D024 TiPd3 (P63/mmc), Cr substituting for Ti (site 1 of 2), 1 in 12; DFT (r2SCAN); substitutional energy 1.83 eV
RuW2HfO8 (Cmm2, #35), O-site Cl (ClO) (site 1 of 4), 1/16 substitution; DFT (PBEsol); substitutional energy 2.94 eV
Ba2Pt3Ga (Pmm2), Si substituting for Ga, 1 in 4; DFT (PBEsol); substitutional energy -0.39 eV
AlIn3As2Sb2 (R3m, #160), In-site Ga (GaIn) (next to 1 As and 3 Sb), 1/12 substitution; SCAN (remark: doubtful: it includes the strain energy of another functional's geometry); substitutional energy -0.13 eV
TaSe2 (P-6m2), As substituting for Se (site 3 of 4), 1 in 24; vdW-DF3-opt2 (remark: doubtful: it includes the strain energy of another functional's geometry); substitutional energy 1.53 eV
ordered Si0.5Ge0.375Sn0.125 (C2, #5), Sn-site Pb (PbSn), 1/6 substitution; DFT (LDA); substitutional energy 0.84 eV
BaSb2P (C2/m, #12), Ba-site K (KBa), 1/8 substitution; PET-OMat-S (machine-learned potential); substitutional energy 1.37 eV
wurtz-kesterite SnCoLi2S4, Co-site Fe (FeCo), 1/4 substitution; hybrid DFT (HSE06); substitutional energy 0.15 eV
Mg2SiO4 (Cmc21), Bi substituting for Mg (4-fold site), 1 in 20; hybrid DFT (HSE06); substitutional energy 8.08 eV
Tl4ZrS4 (C2/m), Zn substituting for Tl (4-fold site), 1 in 12; rVV10; substitutional energy 0.90 eV
Al2CdTe4 (P-42m, #111), Al-site Ge (GeAl), 1/8 substitution; DFT (LDA) (remark: doubtful: it includes the strain energy of another functional's geometry); substitutional energy 1.68 eV
In3IrCa3Ge2 (P31m, #157), Ge-site Si (SiGe), 1/6 substitution; PET-MAD-S 1.6 (machine-learned potential); substitutional energy 0.39 eV